| Compound | Space group | Method | Result |
|---|---|---|---|
| Cs$_3$Bi$_2$ | C2/c | DFT-HSE06 | magnitude of the largest Bi magnetic moment within atomic spheres 0.15 μ_B |
| LiMn(CO$_3$)(SO$_4$) | P2$_1$ | DFT-HSE06 | magnitude of the largest Mn magnetic moment within atomic spheres 3.47 μ_B |
| SrFePoO$_6$ | C2 | DFT-HSE06 | magnitude of the largest Fe magnetic moment within atomic spheres 3.33 μ_B; magnitude of the largest O magnetic moment within atomic spheres 0.12 μ_B |
| K$_6$Co$_2$O$_5$ | P4$_2$/mnm | DFT-HSE06 | magnitude of the largest Co magnetic moment within atomic spheres 2.39 μ_B; magnitude of the largest O magnetic moment within atomic spheres 0.16 μ_B |
| K$_2$IrBr$_2$Cl$_4$ | I4/mmm | DFT-HSE06 | magnitude of the largest Ir magnetic moment within atomic spheres 0.61 μ_B |
| CaYFe2O6 | Pmn21 | DFT-HSE06 | magnitude of the largest Fe magnetic moment within atomic spheres 3.93 μ_B |
| Mg(VO)2(PO4)2 | P21/c | DFT-HSE06 | magnitude of the largest V magnetic moment within atomic spheres 0.72 μ_B |
| Na2LaCeF8 | I-4m2 | DFT-HSE06 | magnitude of the largest Ce magnetic moment within atomic spheres 0.95 μ_B |
| MnSn$_2$Cl$_6$ | P4$_2$/mnm | DFT-HSE06 | magnitude of the largest Mn magnetic moment within atomic spheres 4.50 μ_B |
| Na$_4$MnSbO$_6$ | P1 | DFT-HSE06 | magnitude of the largest Mn magnetic moment within atomic spheres 3.40 μ_B |
| NaFe(PO$_4$)F | C2/c | DFT-HSE06 | magnitude of the largest Fe magnetic moment within atomic spheres 4.08 μ_B |
| AuIrF$_6$ | P$\bar{1}$ | DFT-HSE06 | magnitude of the largest Au magnetic moment within atomic spheres 0.59 μ_B; magnitude of the largest Ir magnetic moment within atomic spheres 0.56 μ_B; magnitude of the largest F magnetic moment within atomic spheres 0.11 μ_B |